Calculations on a Si vacancy defect in β-carborundum (3C polytype, charge -1, spin 3/2, about Td symmetry, nucleus: Si with 4 C at 1.89 Å, 3.46 Å from the atom with the most spin, mean of 12 alike) with HSE06 (remark: the isotropic part lacks core polarization) yield an eigenvalue of A(²⁹Si) closest to zero of 0.11 MHz, a ²⁹Si principal hyperfine coupling constant (intermediate in magnitude) of 0.53 MHz and a ²⁹Si principal hyperfine coupling constant of largest magnitude of 0.60 MHz.
With HSE06, we obtain for Ge on Si's site next to interstitial Cr in diamond cubic Si (Fd-3m) (charge +1, spin 5/2, about C2v symmetry, nucleus: Si with 4 Si at 2.35 to 2.36 Å, 4.53 Å from the atom with the most spin, mean of 4 alike) (remark: the isotropic part lacks core polarization) an eigenvalue of A(²⁹Si) closest to zero of -2.01 MHz, a ²⁹Si principal hyperfine coupling constant (intermediate in magnitude) of -2.14 MHz and a ²⁹Si principal hyperfine coupling constant of largest magnitude of -2.68 MHz.
With HSE06, we obtain for a substitutional Cr impurity at the Si site in β-trisilicon tetranitride (No. 176) (charge 0, spin 1, about Cs symmetry, nucleus: Si with 4 N at 1.73 Å, 3.04 Å from the atom with the most spin) (remark: the isotropic part lacks core polarization) an eigenvalue of A(²⁹Si) closest to zero of -4.67 MHz, a ²⁹Si principal hyperfine coupling constant (intermediate in magnitude) of -4.81 MHz and a ²⁹Si principal hyperfine coupling constant of largest magnitude of -7.29 MHz.
With HSE06, we obtain for a substitutional Ga impurity at the Si site in low quartz (silicon dioxide) (charge +1, spin 1, about C1 symmetry, nucleus: Si with 4 O at 1.58 to 1.69 Å, 1.69 Å from the atom with the most spin, the higher in isotropic coupling's size of 2 such) (remark: HSE06, which gave the structure, may spread the hole too far; the isotropic part lacks core polarization) an eigenvalue of A(²⁹Si) closest to zero of 16.0 MHz, a ²⁹Si principal hyperfine coupling constant (intermediate in magnitude) of 16.9 MHz and a ²⁹Si principal hyperfine coupling constant of largest magnitude of 17.6 MHz.